Simulation summary

Within unimolecular rate theory on ωB97M(2)//PBE0-D3(BJ), gaseous Cu(Me-amd) (10 Pa in 100 Pa of N2, Me-amd: N,N'-dimethylacetamidinate) (remark: the same calculation in ωB97M-V missed its lab check on main-group rates; the vapour is mostly oligomers, which may decompose faster; faster routes may be missing) is found to have a log₁₀ k_tot (s⁻¹), upper bound for one-step unimolecular decomposition by way of monomers at T = 100 °C of -29.8, a log₁₀ k_tot (s⁻¹), upper bound for one-step unimolecular decomposition by way of monomers at T = 200 °C of -18.2, a log₁₀ k_tot (s⁻¹), upper bound for one-step unimolecular decomposition by way of monomers at T = 300 °C of -10.7, a log₁₀ k_tot (s⁻¹), upper bound for one-step unimolecular decomposition by way of monomers at T = 400 °C of -5.7 and a temperature at which an upper bound on the total one-step unimolecular decomposition rate by way of monomers reaches 0.01 s⁻¹ of 510 °C.